Simulation summary

With DFT (r2SCAN), we obtain for cubic IrPtBe2 (Fm-3m) a calculated E_gap of 0.0 eV. Calculations on orthorhombic ThNi2RuBe2 (Cmmm) with DFT (r2SCAN) yield a calculated E_gap of 0.0 eV. With DFT (r2SCAN), we obtain for tetragonal InHfTe (P4/nmm) a calculated E_gap of 0.0 eV. Measurements on ZnO (P63mc) find a band gap of 3.2 eV (wurtzite). With DFT (r2SCAN), we obtain for zincite (ZnO) a calculated E_gap of 1.2 eV. With hybrid DFT (HSE06), we obtain for Th4SnO6 (I4/mmm) (remark: without spin-orbit coupling) a calculated E_gap of 0.0 eV. Calculations on YMgIr (P-62m) with DFT (r2SCAN) yield a calculated E_gap of 0.0 eV. Calculations on Fe8Co5B2 (I41/amd) with DFT (r2SCAN) yield a calculated E_gap of 0.0 eV. Calculations on Hf5Ti4 (P63/mcm) with DFT (r2SCAN) yield a calculated E_gap of 0.0 eV. With hybrid DFT (HSE06), we obtain for orthorhombic CdIn3GeN5 (C222_1) a calculated E_gap of 0.9 eV. Calculations on Mg4Zn4TeS7 (F-43m) with DD-r²SCANH with spin-orbit coupling yield a calculated E_gap of 3.5 eV. Measurements on Al0.5In0.5N (alloy, wurtzite, P63mc) find an optical gap of 2.56 eV (film, sputtered on sapphire, degenerate n-type 10^20-10^21 cm-3, Burstein-Moss shifted). With hybrid DFT (HSE06), we obtain for orthorhombic InAlN2 (Pna2_1) a calculated E_gap of 2.8 eV. In experiments on Zn3P2 (P42/nmc), the band gap is 1.5 eV (300 K, direct). With GW (G0W0 from r²SCAN), we obtain for α-Zn3P2 (start: r²SCAN) a calculated E_gap of 1.2 eV. Calculations on trigonal Ca4BiSb3 (P3m1) with DFT (r2SCAN) yield a calculated E_gap of 0.0 eV. In experiments on LiCuS (phase not stated), the optical gap is 2.5 eV (assuming forbidden direct transition, sputtered film, optical transmission and reflection). With hybrid DFT (HSE06), we obtain for hexagonal LiCuS (P6_3/mmc) a calculated E_gap of 2.1 eV. With hybrid DFT (HSE06), we obtain for triclinic LaBN2 (P-1) a calculated E_gap of 3.2 eV.